DFT results

r²SCAN+rVV10 run on (001) surface of hydroxylated monoclinic HfO2, 7.6 bridging OH groups per nm², following adsorption of 5.7 HF per nm², 1.05 nm² cell (remark: a rebuilt layer, which a real surface needn't reach; from a provisional projection) finished: initial mean ICOHP of intact Hf–O backbonds, surface Hf later bonded to 1 added F = -4.66 eV, average Hf-O back-bond ICOHP after surface modification (unbroken bonds, surface Hf with 1 added F) = -4.27 eV
r²SCAN+rVV10 run on initially bare amorphous InGaZnO4 surface after substitution of 2 Cl for each of 3.4 O atoms per nm², 1.16 nm² cell (remark: a rebuilt layer, which a real surface needn't reach; from a provisional projection; one patch of a glass that a learned potential made) finished: initial mean ICOHP of intact In–O backbonds, surface In later bonded to 3 added Cl = -3.42 eV, average In-O back-bond ICOHP after surface modification (unbroken bonds, surface In with 3 added Cl) = -3.47 eV
r²SCAN+rVV10 run on initially bare bixbyite In2O3(111), after replacing 0.6 O per nm² by S, 1.78 nm² cell (remark: from a provisional projection) finished: initial mean ICOHP of intact In–O backbonds, surface In later bonded to 1 added S = -3.73 eV, average In-O back-bond ICOHP after surface modification (unbroken bonds, surface In with 1 added S) = -3.74 eV
r²SCAN+rVV10 run on initially bare (110)-oriented rutile TiO2 after a surface uptake of 1.7 × 10¹⁴ HBr/cm², 1.15 nm² cell (remark: from a provisional projection; sensitive to the slab's thickness) finished: initial mean ICOHP of intact Ti–O backbonds, surface Ti later bonded to 1 added Br = -4.71 eV, average Ti-O back-bond ICOHP after surface modification (unbroken bonds, surface Ti with 1 added Br) = -3.90 eV
r²SCAN+rVV10 run on a rearranged form of amorphous SiO2 with free OH, after adsorbing 0.7 HCl per nm², 1.45 nm² cell (remark: a rebuilt layer, which a real surface needn't reach; from a provisional projection; one patch of a glass that a learned potential made) finished: initial mean ICOHP of intact Si–O backbonds, surface Si later bonded to 1 added Cl = -8.84 eV, average Si-O back-bond ICOHP after surface modification (unbroken bonds, surface Si with 1 added Cl) = -8.60 eV
r²SCAN+rVV10 run on formerly bare MgO(100) after exchanging 5.7 O per nm² for Cl at 2 Cl per O, 1.41 nm² cell (remark: a rebuilt layer, which a real surface needn't reach; from a provisional projection) finished: initial mean ICOHP of intact Mg–O backbonds, surface Mg later bonded to 1 added Cl = -1.41 eV, average Mg-O back-bond ICOHP after surface modification (unbroken bonds, surface Mg with 1 added Cl) = -1.45 eV
r²SCAN+rVV10 run on initially bare wurtzite ZnO(10-10) with 0.7 O per 100 Å² each replaced by 2 Br, 1.34 nm² cell (remark: from a provisional projection) finished: initial mean ICOHP of intact Zn–O backbonds, surface Zn later bonded to 1 added Br = -2.19 eV, average Zn-O back-bond ICOHP after surface modification (unbroken bonds, surface Zn with 1 added Br) = -2.04 eV
r²SCAN+rVV10 run on initially adsorbate-free β-Ga2O3(010) surface in a rearranged configuration, at an adsorbed HCl loading of 15.3/nm², 1.37 nm² cell (remark: a rebuilt layer, which a real surface needn't reach; from a provisional projection) finished: avg. ICOHP(Ga–O) before modification (intact back bonds, lifted surface Ga bound to 2 added Cl) = -5.23 eV, ⟨ICOHP⟩ of intact Ga–O back bonds after modification (lifted surface Ga carrying 2 added Cl) = -5.09 eV